Crystal  Space group  Case  Functional  Remark  Result
Y2TeSe  #99  -  PBEsol  -  average volume per atom 26 A^3/atom
Nb2Si  #140  -  TASK  -  density of states within about 0.2 eV of the Fermi energy 0.607 states/eV per atom
In3AlN2P2  #8  -  r2SCAN  -  average volume per atom 19 A^3/atom
Pd8AuIn2  #12  (001) surface plane, 6.0 Å thick layer  HSE06  doubtful: it includes the strain energy of another functional's geometry  surface energy γ 1.4 J/m2
InGaSSe  Cm  sheet, 2 layers  r2SCAN+D3(BJ)  doubtful  conduction band minimum below the vacuum level 3.8 eV
Sr2CrNbO6  #12  S substituting for O (5-fold site), 1 out of 18  PBEsol  not the ground state  total spin moment m_s of the cell 9 Bohr magnetons; largest atomic spin magnetic moment 2.374 Bohr magnetons
CdZn2S3  #157  (10-10) surface plane, 5.8 Å thick layer  r2SCAN+D3(BJ)-ATM  -  ionization potential 6.2 eV
Sc2AsTe  #12  -  r2SCAN+D3(BJ)-ATM+SOC  -  density of states within about 0.4 eV of the Fermi energy 0.464 states/eV per atom
SrNiSi2  #160  -  r2SCAN  -  lattice parameter a 3.912 angstrom; c-axis length 17.46 angstrom; density 4.359 g cm⁻³; average nearest-neighbor distance 2.540 angstrom; smallest interatomic separation 2.290 angstrom
LaAg3Al  I4mm  Ge substituting for Al, 1 in 5  HSE06  -  density of states within about 0.4 eV of the Fermi energy 0.499 states/eV per atom
Ti3Bi  I4/mcm  -  PET-OMAD-S (machine-learned potential)  -  bulk modulus K 95 GPa
HfPt2NiSi4  #6  Ge substituting for Si (next to 2 Ni), 1 out of 16  vdW-DF2  -  density of states within about 0.4 eV of the Fermi energy 0.367 states/eV per atom
In2TeSe  #166  -  PBEsol  -  ΔE_f -0.4 eV/atom
Hf7TiC8  #12  Sc substituting for Hf (site 4 of 4), dopant: Sc, 7.14%  BEEF-vdW  -  density of states within about 0.4 eV of the Fermi energy 0.169 states/eV per atom
β′-Mg9Si5  -  Co substituting for Mg (4-fold site), 1 out of 18  HSE06  doubtful: it includes the strain energy of another functional's geometry  substitution energy 1.7 eV
Pt5Ge  #12  -  PBEsol  -  bulk modulus K 251 GPa
Tl2ReCl2Br4  #12  (110) surface plane, 17.2 Å thick layer  PBEsol  not the ground state  magnetic moment 0.3 μB per atom
HfTiNi2Cu2In2  #115  neutral Ti-on-Ni antisite, 32-atom supercell, elemental reference states  PBEsol  -  defect formation enthalpy ΔH_f 1.8 eV
RhPd8  #139  (110) surface plane, 11.6 Å thick layer  r2SCAN+SOC  -  work function 5.0 eV
TlCr5Se8  #12  neutral Se-on-Cr antisite (site 1 of 3), 28-atom supercell, elemental reference states  SCAN+rVV10  doubtful: it includes the strain energy of another functional's geometry  defect formation enthalpy ΔH_f 3.5 eV
Sr4PbS5  #139  (100) surface plane, 8.4 Å thick layer  r2SCAN+rVV10  -  conduction band minimum below the vacuum level 2.4 eV
Sr2Mg3Ag2  C2/m  Au substituting for Mg (next to 4 Ag and 2 Mg), 1 in 12  HSE06  -  density of states within about 0.4 eV of the Fermi energy 0.433 states/eV per atom
CaFeO2Cl  #12  neutral Ca-on-Fe antisite, 30-atom supercell, elemental reference states  GAM  not the ground state; doubtful: it includes the strain energy of another functional's geometry  defect formation enthalpy ΔH_f -1.8 eV
CsO3  #14  -  r2SCAN  -  density of states within about 0.4 eV of the Fermi energy 0.661 states/eV per atom